According to r²SCAN, an O atom (bonded to 2 Ga and 1 Zn; 3.90 Å from the defect) at interstitial H (charge +1; as a hydroxyl; nearest metals Ga at 2.4 Å, Zn at 2.4 Å, Zn at 2.6 Å, Ga at 3.2 Å and Zn at 3.4 Å) in amorphous indium gallium zinc oxide with an atomic ratio of In:Ga:Zn = 1:3:6 (remark: such values missed their lab check; a learned potential made the glass) has a NQCC C_Q for ¹⁷O of 5.70 MHz and an asymmetry parameter η of the electric field gradient tensor of 0.77.